Computed values

amorphous Al2O3 with 7.2 OH per nm², reaction O-H* + Hf(MeCp)2Me(OMe) → O-Hf(MeCp)2(OMe)* + CH4 (Hf(MeCp)2Me(OMe) = methoxo(methyl)bis(methylcyclopentadienyl)hafnium), 2.22 nm² cell; ωB97M-V//r2SCAN+rVV10 (remark: r2SCAN+rVV10 missed its lab check on barriers; includes a rearrangement of the surface; one patch of a glass that a learned potential made; the slab has a lower form); activation barrier (from the adsorbed state) 0.82 eV
clean Si(001)-(2×1) surface with a nearby Ga atom in the nearest equivalent top site without a bond to the reaction site, reaction BH3(g) → BH2* + H* (dissociative adsorption) at the two atoms of one dimer (bare Si and bare Si), 2.36 nm² cell; RPBE//r2SCAN+rVV10 (remark: r2SCAN+rVV10 missed its lab check on barriers); activation barrier (from the adsorbed state) 0.08 eV; transition-state energy (relative to the separated reactants) -1.57 eV; reverse barrier 0.05 eV
bare Ru(0001), reaction TiCl4 → TiCl4* (between the inhibitors) at a full inhibitor layer of butanethiol (bound by BuSH → C4H9S* + ½ H2; 5.7 per nm²), less one molecule per cell,, 1.57 nm² cell; rev-vdW-DF2//r2SCAN+rVV10 (remark: not checked against measurements; the adsorbed precursor is ionized, so this holds only at about one per cell; the inhibitors move aside, over an unknown barrier; the top may be a constrained point on the way into the layer); activation barrier (from the adsorbed state) 0.83 eV
Si(001)-(2×1):H surface, apart from the reacting sites, reaction Ge2H6(g) → GeH3* + GeH3* (dissociative adsorption) at the two atoms of one dimer (bare Ge and bare Ge), 2.36 nm² cell; ωB97M-V//r2SCAN+rVV10 (remark: r2SCAN+rVV10 missed its lab check on barriers); activation barrier (from the adsorbed state) 0.55 eV; transition-state energy (relative to the separated reactants) -0.03 eV; reverse barrier 2.35 eV; overall barrier (largest rise from any state to a later one) 0.55 eV
otherwise H-passivated Si(110) surface, reaction GeCl4(g) → GeCl3* + Cl* (dissociative adsorption) at two bonded surface atoms (bare Si and bare Si), 1.25 nm² cell; RPBE//r2SCAN+rVV10 (remark: r2SCAN+rVV10 missed its lab check on barriers); activation barrier (from the adsorbed state) 0.24 eV; transition-state energy (relative to the separated reactants) 0.47 eV; reverse barrier 2.22 eV; overall barrier (largest rise from any state to a later one) 0.47 eV
amorphous SiO2 with a free OH density of 1.4 nm⁻², etch step (*O)3Si(OH) + HF(g) + HF(g) → (*O)2SiF(OH) + *OH + HF(g) (HF breaking the Si-O back bond, with a second HF as the proton's relay), at the Si that starts bonded to O at 1.62, O at 1.63, O at 1.65 and O at 1.66 Å, whose 1.66 Å bond breaks, 1.45 nm² cell; r2SCAN+rVV10 (remark: this method missed its lab check on barriers; a higher saddle may lie on the way; a lower adsorbed state, with the proton already passed, may exist; one patch of a glass that a learned potential made; one site of one small amorphous model; the surface is metastable, as it has a lower form); activation barrier (from the adsorbed state) 0.96 eV
a-HfO2 slab with 6.7 surface OH per nm², reaction C6H9* + H* → BuCCH at a full inhibitor layer of 1-hexyne (bound by BuCCH + OH* → C6H9* + H2O; 5.0 per nm²), 1.19 nm² cell; ωB97M-V//r2SCAN+rVV10 (remark: r2SCAN+rVV10 missed its lab check on layers' densities and losses; one patch of a glass that a learned potential made; the reference surface relaxed to a lower form); activation barrier 0.95 eV; reaction energy (to the adsorbed products) 0.05 eV; reaction energy (to the separated products) 0.65 eV; desorption energy of the gaseous product 0.60 eV
a-Si3N4 with 4.3 NH2/nm² and 4.3 NH/nm², reaction PhSH → SPh* + H* (by S-H scission, opening one of the surface's Si-N bonds; PhSH = benzenethiol), 1.16 nm² cell; optB88-vdW//r2SCAN+rVV10 (remark: r2SCAN+rVV10 missed its lab check on barriers; a lower path may exist; its edge-sharing tetrahedra may be unusually reactive; one patch of a glass that a learned potential made; the slab has a lower form); activation barrier (from the adsorbed state) 0.70 eV; transition-state energy (relative to the separated reactants) -0.20 eV